DFT results

At the GGA-PBEsol level, CsRbH2I4 (I422) shows a theoretical bandgap energy of 3.80 eV.
At the rVV10 level, ZrSHCl (R3m, #160) shows a theoretical bandgap energy of 2.08 eV.
When In0.6Al0.4N (alloy, P63mc) is measured, the optical gap is 2.3 eV (film, 298 K, apparent gap, high residual carrier concentration, optical transmittance). At the AM05 level, ordered In0.6Al0.4N (Imm2, #44) shows a theoretical bandgap energy of 0.75 eV.
According to HSE, In3PTe2 (I4/mmm, #139) has a theoretical bandgap energy of 0.00 eV.